Within r2SCAN+U+rVV10, Rb3Mo2Cl9 (R3m) is found to have a formation energy of -1.77 eV per atom. VWC2 (R3m) was studied in DFT (r2SCAN), where its formation energy equals -0.35 eV per atom. Within DFT-PBE, BeMnSiO4 (Pc) is found to have a formation energy of -2.34 eV per atom. alpha-NaFeO2-type KErSe2 was studied in DFT-PBE, where its formation energy equals -1.76 eV per atom. Bi2CoMnO6 (C2/c) was studied in DFT (r2SCAN), where its formation energy equals -1.49 eV per atom. Within r2SCAN+rVV10, Ni2TlP2 (I4/mmm) is found to have a formation energy of -0.27 eV per atom. Within r2SCAN+rVV10, LiMgN (P42/mmc) is found to have a formation energy of -0.74 eV per atom. Within r2SCAN+rVV10, ZrSnS3 (Pnma) is found to have a formation energy of -1.30 eV per atom. Mg3SnI4 (P21/m) was studied in r2SCAN+rVV10, where its formation energy equals -0.77 eV per atom. BaCdO2 (P4/mmm) was studied in DFT (r2SCAN), where its formation energy equals -1.92 eV per atom. Li2CuAs (P63/mmc) was studied in r2SCAN+rVV10, where its formation energy equals -0.57 eV per atom. Within r2SCAN+rVV10, Na5LaSe4 (I222) is found to have a formation energy of -1.38 eV per atom. Within r2SCAN+rVV10, TiPdAs (P-62m) is found to have a formation energy of -0.80 eV per atom. Within DFT (r2SCAN), LaAg2 (P6/mmm) is found to have a formation energy of -0.29 eV per atom. ZrCoAl (Cmcm) was studied in DFT (r2SCAN), where its formation energy equals -0.44 eV per atom. Mg3Fe3O8 (C2/m) was studied in r2SCAN+U, where its formation energy equals -2.19 eV per atom. KLaTe2 (R-3m) was studied in DFT-PBE, where its formation energy equals -1.50 eV per atom. NbI3Br (C2/m) was studied in r2SCAN+D4, where its formation energy equals -0.71 eV per atom. Within DFT (r2SCAN), ScMnCo2 (Fm-3m) is found to have a formation energy of -0.19 eV per atom. Within r2SCAN+rVV10, Tl2AgI3 (R-3) is found to have a formation energy of -0.59 eV per atom. Within r2SCAN+U, CrReO4 (Cmmm) is found to have a formation energy of -2.00 eV per atom. K2CoI2Br2 (P-4) was studied in r2SCAN+U, where its formation energy equals -1.27 eV per atom. BaB2O4 (P-1) was studied in DFT (r2SCAN), where its formation energy equals -2.90 eV per atom. K5V10O4F17 (P1) was studied in r2SCAN+U, where its formation energy equals -2.80 eV per atom.